DFT results

rVV10 run on Hg2Te2Se3S (space group Cm) finished: highest zone-centre vibration of the computed cell = 269.7 cm⁻¹
PET-OMAD-S (machine-learned potential) run on tetragonal YInSc₂Te₂ (space group P4mm) finished: highest zone-centre vibration of the computed cell = 269.2 cm⁻¹